Ge, substitutional vanadium atom, at the measured lattice, charge -1, spin 1, about Td symmetry, nucleus: Ge with 4 Ge at 2.44 to 2.45 Å, 6.19 Å from the atom with the most spin, mean of 12 alike
functional: r2SCAN on HSE06 geometries
remark: the isotropic part lacks core polarization
isotropic hyperfine coupling A_iso of the ⁷³Ge nucleus: 1.18 MHz
anisotropic ⁷³Ge hyperfine coupling constant b (A∥ = a + 2b): 0.10 MHz